[r²SCAN] orthorhombic PdCoNb [Cmcm]: shortest Nb–Co distance = 2.55 Å, shortest Co–Pd distance = 2.68 Å
[r²SCAN] orthorhombic Al₂IrCr₂B₂ [Cmmm]: logarithmic volume derivative of the magnetic moment = 3.27, modulus of hydrostatic compression = 242 GPa
[r²SCAN] orthorhombic AcHF₄ [Cmcm]: effective hole mass along the crystallographic c axis = 4.2 m₀, hole effective mass along a = 4.5 m₀, hole effective mass along [010] = 26 m₀
[r²SCAN] Ba4SrAl5Ge [P-6m2]: Re(ε) at 633 nm = 1.5, absorptive part ε2 of the complex permittivity for 633 nm light = 21